DFT results

[DFT-PBE] Ta4NbSi2B [Cc]: formation energy = -0.66 eV/atom
[DFT-PBE] TbCoGa [Pnma, #62], NSP calculation: formation energy = -0.48 eV/atom